zincblende silicon carbide, Cl dopant on a C site (Cl_C), +1 charge state, excluding phonon scattering by free carriers
functional: PBEsol (partly with r2SCAN force constants) + T-matrix and Boltzmann transport
remark: the same calculation in r2SCAN missed its lab check on dopants that give free carriers; the defect's scattering is probably a little low; may not be converged in the phonon mesh; from a small supercell, whose images affect the defect strongly
300 K lattice thermal conductivity at a defect density of 1E17 cm-3: 481 W m⁻¹ K⁻¹
lattice thermal conductivity κL (300 K, 1e18 defects/cm³): 465 W m⁻¹ K⁻¹
κph (T = 300 K, n_def = 1 × 10¹⁹ cm⁻³): 381 W m⁻¹ K⁻¹
phonon thermal conductivity at room temperature and a defect density of 1 × 10²⁰ cm⁻³: 220 W m⁻¹ K⁻¹
phononic thermal conductivity at room temperature with 1 × 10²¹ defects per cubic centimetre: 102 W m⁻¹ K⁻¹